{"formula": "hexagonal Ba4Y3AgAl4O15", "sg": "P6_3mc", "xc": "r²SCAN", "calculated band gap [eV]": 3.67}
{"formula": "CuNi3O4", "sg": "C2/m", "xc": "r2SCAN+U+rVV10", "calculated band gap [eV]": 1.70}
{"formula": "rhombohedral Mg3Bi4", "sg": "R-3m", "xc": "optB86b-vdW", "calculated band gap [eV]": 0.00}
{"formula": "cubic NbNOF6", "sg": "I2_13", "xc": "HSE", "calculated band gap [eV]": 5.38}
{"formula": "cubic La2W3O12", "sg": "Ia-3d", "xc": "r2SCAN0", "calculated band gap [eV]": 7.44}
{"formula": "chalcopyrite ZnSiAs2", "sg": "I-42d", "xc": "HSE", "calculated band gap [eV]": 1.77, "measured": "band gap 1.74 eV (chalcopyrite, 300 K)"}
{"formula": "hexagonal Ba3GaN3", "sg": "P6_3/m", "xc": "HSE", "calculated band gap [eV]": 1.18}
{"formula": "monoclinic SOF2", "sg": "Cm", "xc": "HSE06+D3", "calculated band gap [eV]": 6.95}
{"formula": "monoclinic Cu2Al2Te3Se", "sg": "C2", "xc": "r2SCAN+rVV10", "calculated band gap [eV]": 1.41}
{"formula": "monoclinic La4Sc3AlO12", "sg": "P2_1/c", "xc": "HSE", "calculated band gap [eV]": 5.91}
{"formula": "Pb8S11", "sg": "C2", "xc": "optB86b-vdW", "calculated band gap [eV]": 0.74}
{"formula": "tetragonal Ga2SbP", "sg": "I-42d", "xc": "HSE", "calculated band gap [eV]": 1.62}